{"compound": "intermetallic HfNi₅", "space_group": "Cmmm", "method": "HISS", "computed Eg [eV]": 0.00}